r²SCAN gives IrLaO₇Y₂ (space group Cmcm) an average nearest-neighbor distance around Y (CN = 4) of 2.275 Å.
r²SCAN gives Ag₃Ca₂Y₄ (space group Amm2) an average nearest-neighbor distance around Y (CN = 4) of 3.242 Å.